Simulation summary

## CrNbO4 (Cmmm, No. 65)
PBE results
ΔHf: -2.33 eV atom⁻¹